Simulation summary

[r2SCAN+rVV10] C10H10N8Ni in #2: shear modulus G = 4.8 GPa, Young modulus = 12.8 GPa, Poisson's ratio = 0.33, mass density = 1.68 g/cm³, bulk modulus = 11.5 GPa, universal anisotropy index A^U = 3.6